Calculated properties

compound	symmetry	theory	remark	piezoelectric strain tensor component d15 [pC/N]	piezoelectric strain tensor component d24 [pC/N]	piezoelectric strain tensor component d31 [pC/N]	piezoelectric strain tensor component d32 [pC/N]	piezoelectric strain tensor component d33 [pC/N]
VRe₂O₉	Cmc2₁	r²SCAN+U+rVV10 and HSE06	signs depend on the cell's orientation	-5.1	2.1	0.5	5.0	-4.1